{"formula": "Si dangling bond with two Si and one O back bonds near the Si(001)/HfSiO₄ interface", "case": "0.6 Å into the Si from interface 2, the lower (001) face of Si against HfSiO4, total charge 0, reaction: Si-H + HF → Si-F + H2", "xc": "HSE06", "remark": "one path at one site in one model; an end point may not be fully relaxed; more than one step, with one saddle converged; the path dips below its start; HSE06 and r2SCAN have different tops; not checked against measurements", "forward barrier [eV]": 0.93}
{"formula": "C3≡Si• dangling bond near the SiO₂/4H-SiC polar-face interfaces, model 3", "case": "0.6 Å into the 4H-SiC from interface 1, the Si face, (0001), of 4H-SiC against SiO2, total charge 0, reaction: Si• + NH3 → Si-NH2 + H", "xc": "r²SCAN+rVV10", "remark": "one path at one site in one model; the bonds that change differ from those named; the released atom ends up bonded, not free; not checked against measurements", "forward barrier [eV]": 0.65, "reverse barrier [eV]": 1.66, "reaction energy (final less initial state) [eV]": -1.01}
{"formula": "normal Si-O bond close to the Si(001)/SiO₂ interface", "case": "0.7 Å into the amorphous SiO2 from interface 1, total charge 0, reaction: Si-O + NH3 → Si-NH2 + H-O", "xc": "RPBE", "remark": "one path at one site in one model; the bonds that change differ from those named; more than one step, with one saddle converged; not checked against measurements", "forward barrier [eV]": 2.63, "reverse barrier [eV]": 0.88}
{"formula": "a regular In-O bond near the interface of Al2O3 on cation-terminated In0.5Ga0.5As(001)", "case": "0.5 Å into the amorphous Al2O3 from interface 1, the upper cation-terminated (001) face of In0.5Ga0.5As against Al2O3, total charge 0, reaction: among the atoms of In-O + HF, a step that breaks In-O and F-H and forms O-H", "xc": "RPBE", "remark": "one path at one site in one model; a more direct path may be much lower; not checked against measurements", "forward barrier [eV]": 0.04, "reverse barrier [eV]": 1.14}
{"formula": "unsaturated bond on a Ga atom bonded to three N atoms, close to the interface of SiO₂ on the polar faces of GaN", "case": "0.7 Å into the GaN from interface 1, the Ga face, (0001), of GaN against SiO2, total charge 0, reaction: among the atoms of Ga-Cl + H2O, a step that breaks Ga-O, Ga-O and Ga-Cl and forms Ga-Cl, Ga-O and Ga-O", "xc": "HSE06", "remark": "one path at one site in one model; a more direct path may be much lower; not checked against measurements", "forward barrier [eV]": 1.31, "reverse barrier [eV]": 1.67}
{"formula": "Ge dangling bond with mixed back-bonding (two Si, one Ge) near SiO₂-covered relaxed Si₀.₅Ge₀.₅(001)", "case": "1.4 Å into the Si0.5Ge0.5 from interface 1, total charge 0, reaction: Ge-Cl + H2O → Ge-OH + HCl", "xc": "HISS", "remark": "one path at one site in one model; more than one step, with one saddle converged; not checked against measurements", "forward barrier [eV]": 0.86}
{"formula": "intact Hf–O bond near the interface of monoclinic-phase HfO₂(001) on amorphous SiO₂", "case": "0.1 Å into the monoclinic HfO2 from interface 2, total charge 0, reaction: among the atoms of Hf-O + H2, a step that breaks Si-O and H-H and forms Si-H, Si-O and O-H", "xc": "RPBE", "remark": "one path at one site in one model; a more direct path may be much lower; not checked against measurements", "forward barrier [eV]": 2.24, "reverse barrier [eV]": 0.85}
{"formula": "O vacancy near the amorphous SiO₂/β-Ga₂O₃(2̄01) interface", "case": "6.1 Å into the β-Ga2O3 from interface 1, total charge 0, reaction: the O vacancy + H2 → 2 H on its cations", "xc": "RPBE", "remark": "one path at one site in one model; the H2 is bound to the site; the start is hardly a minimum; not checked against measurements", "forward barrier [eV]": 0.05, "reaction energy (final less initial state) [eV]": -1.12}